{"formula": "Bi1 Gd1 I6", "sg": "C2, monoclinic", "xc": "r²SCAN+rVV10", "minimum interatomic separation between neighbouring layers [Å]": 4.24}
{"formula": "Pt1 Se7 Ta2", "sg": "C2/m, monoclinic", "xc": "r²SCAN+rVV10", "minimum interatomic separation between neighbouring layers [Å]": 3.40}